Calculated properties

Task: estimate the HSE06+D3 result for C2H6Zn [P21/c] (at 1.5 GPa).
Answer: volume 8.7 Å³/atom